At the HSE06 level, Y on Al's site next to a vacancy of N in wurtzite AlN (P63mc) (charge 0, spin 1/2, about Cs symmetry, nucleus: Al with 4 N at 1.88 to 1.93 Å, 4.78 Å from the atom with the most spin) shows a ²⁷Al quadrupolar coupling constant of 3.95 MHz, an EFG asymmetry (Vxx − Vyy)/Vzz of 0.24, an atomic spin population (Voronoi partitioning) of 0.007 electrons, a s-projected spin magnetization within the atom's PAW sphere of 0.001 electrons, a p contribution to the site's PAW-sphere spin magnetisation of 0.002 electrons and an integrated d spin density inside the atomic PAW sphere of 0.001 electrons. At the DD-PBE0 on HSE06 geometries level, substitutional F on the O site neighboring substitutional Ca on the Al site in corundum (Al2O3) (charge +1, spin 1/2, about C1 symmetry, nucleus: Al with 6 O at 1.85 to 1.97 Å, 1.87 Å from the atom with the most spin) shows a ²⁷Al quadrupolar coupling constant of 1.24 MHz and an atomic spin population (Voronoi partitioning) of -0.005 electrons.